Computed values

Q: What does r2SCAN+rVV10 give for CoTa2F12·2H2O (space group P1)?
A: The largest atom-resolved magnetic moment is 2.56 Bohr magnetons, the net magnetization is 0.00 T and the E(lowest non-FM order) − E(FM) is -2 meV per magnetic atom.

Q: What does r2SCAN+rVV10 give for AlMnLaSrO₆ (space group F-43m)?
A: The largest atom-resolved magnetic moment is 2.42 Bohr magnetons, the net magnetization is 0.00 T and the E(lowest non-FM order) − E(FM) is -17 meV per magnetic atom.

Q: What does r2SCAN give for BeMn (space group Pm-3m)?
A: The largest atom-resolved magnetic moment is 2.79 Bohr magnetons, the net magnetization is 1.59 T, the Fermi-level spin polarization magnitude is 53 % and the E(lowest non-FM order) − E(FM) is 53 meV per magnetic atom.

Q: What does r2SCAN give for Ag2(BF4)F2 (space group Pmc21) (remark: the magnetic order is undecided)?
A: The largest atom-resolved magnetic moment is 0.33 Bohr magnetons, the net magnetization is 0.09 T, the Fermi-level spin polarization magnitude is 100 % and the E(lowest non-FM order) − E(FM) is 0.0 meV per magnetic atom.

Q: What does r2SCAN+rVV10 give for OsPr₆Br₁₀ (space group P-1) (remark: 4f moments left out; the magnetic order is undecided)?
A: The largest atom-resolved magnetic moment is 0.11 Bohr magnetons and the net magnetization is 0.04 T.

Task: estimate the r2SCAN+rVV10 result for MnBa₂O₃I (space group P4/nmm) (remark: the magnetic order is undecided).
Answer: largest atom-resolved magnetic moment 3.28 Bohr magnetons, net magnetization 0.33 T, Fermi-level spin polarization magnitude 100 % and E(lowest non-FM order) − E(FM) 0.0 meV per magnetic atom

Q: What does r2SCAN give for Fe₅Ge (space group P-3m1)?
A: The largest atom-resolved magnetic moment is 2.79 Bohr magnetons, the net magnetization is 2.09 T, the Fermi-level spin polarization magnitude is 47 % and the E(lowest non-FM order) − E(FM) is 66 meV per magnetic atom.

Q: What does r2SCAN give for Y₁₁NaC₆ (space group P3m1) (remark: the magnetic order is undecided)?
A: The largest atom-resolved magnetic moment is 0.09 Bohr magnetons, the net magnetization is 0.06 T and the Fermi-level spin polarization magnitude is 1 %.